Calculated properties

Pb₃SnTe₄ (R3̄m) | PET-OMAD-S (machine-learned potential) | shear modulus (Hill average): 21.12 GPa | Young's modulus (Hill average): 53.79 GPa | elastic constant C11: 68.09 GPa | elastic constant C12: 18.20 GPa | elastic constant C13: 33.19 GPa | elastic constant C33: 50.65 GPa
ordered Ge₀.₅Si₀.₅C (R3m) | PBEsol | shear modulus (Hill average): 167.4 GPa | Young's modulus (Hill average): 394.1 GPa | elastic constant C11: 458.2 GPa | elastic constant C12: 92.98 GPa | elastic constant C13: 58.84 GPa
Y2AlN3 (P-3m1), on the lattice of Sc2AlN3 | PET-MAD-S 1.6 (machine-learned potential) | shear modulus (Hill average): 190.3 GPa | Young's modulus (Hill average): 484.9 GPa | elastic constant C11: 579.7 GPa | elastic constant C12: 241.0 GPa | elastic constant C13: 253.8 GPa | elastic constant C33: 565.2 GPa
CdHg4Se5 (I-4) | MACE-MPA-0 (machine-learned potential) | shear modulus (Hill average): 13.05 GPa | Young's modulus (Hill average): 35.25 GPa | elastic constant C11: 53.12 GPa | elastic constant C12: 29.91 GPa | elastic constant C13: 34.79 GPa | elastic constant C33: 48.38 GPa